{"compound": "BaLa2CoS5(101) slab", "space_group": "I4/mcm", "system": "top layer a half layer of S, then La", "method": "r2SCAN", "surface energy σ [J/m^2]": 0.7}
{"compound": "cubic zinc sulfide", "system": "Eu-for-Zn substitution (EuZn)", "method": "HSE06", "ZPL of the conduction-band-to-defect transition (initial charge state +1) [eV]": 2.43, "relaxation energy for electron capture in charge state +1 [eV]": 0.36, "avg. phonon energy (e⁻ capture at q = +1) [meV]": 36, "lower bound to the Huang-Rhys S factor for electron capture at a centre in charge state +1": 9.9, "classical nonradiative multiphonon (NMP) barrier for electron capture in charge state +1 [eV]": 2.97, "vertical emission energy for radiative electron capture by the +1 state [eV]": 2.07}
{"compound": "ThNI", "space_group": "P4/nmm", "system": "interstitial I", "method": "r2SCAN+rVV10 with HSE06 band edges", "E(+/0) - E_VBM [eV]": 1.77, "E_CBM - E(+/0) [eV]": 1.95, "E(0/-) - E_VBM [eV]": 2.12, "E_CBM - E(0/-) [eV]": 1.60}
{"compound": "gallium arsenide", "system": "Se–Te defect pair (SeAs–TeAs)", "method": "HSE06", "remark": "the host may rearrange around Se_As–Te_As(0); at or just beyond a band edge in HSE06", "E(2+/0) - E_VBM [eV]": 1.37, "E_CBM - E(2+/0) [eV]": -0.02}